| Compound | System | Functional | Result |
|---|---|---|---|
| wurtzite-type Zn0.67Mg0.33O containing La at 8.33% of cation sites and charge-balancing cation vacancies at 4.17% of cation sites | stress-free, one quasi-random Zn26Mg16La4O48 cell | r2SCAN+rVV10 | effective coordination number of Zn 4.0; mean bond length of Zn 1.975 Å; effective coordination number of Mg 4.1; mean bond length of Mg 1.980 Å; effective coordination number of La 4.4; mean bond length of La 2.337 Å |
| ZnO (wurtzite), Be content 8.33% of cation sites | (0001) film at -3% biaxial strain, one quasi-random Zn44Be4O48 cell | r2SCAN+rVV10 | effective coordination number of Zn 4.0; mean bond length of Zn 1.946 Å; effective coordination number of Be 4.0; mean bond length of Be 1.667 Å; effective coordination number of O 3.8; mean bond length of O 1.902 Å |
| ZnO (wurtzite), Mg content 8.33% of cation sites | stress-free, one quasi-random Zn44Mg4O48 cell | r2SCAN+rVV10 | effective coordination number of Zn 4.0; mean bond length of Zn 1.968 Å; effective coordination number of Mg 4.0; mean bond length of Mg 1.958 Å; effective coordination number of O 4.0; mean bond length of O 1.967 Å |
| layered hexagonal (held flat) ZnO with Be on 8.33% of the cation sites | stress-free, one quasi-random Zn44Be4O48 cell | r2SCAN+rVV10 | effective coordination number of Zn 4.2; mean bond length of Zn 2.005 Å; effective coordination number of Be 3.0; mean bond length of Be 1.624 Å; effective coordination number of O 3.6; mean bond length of O 1.928 Å |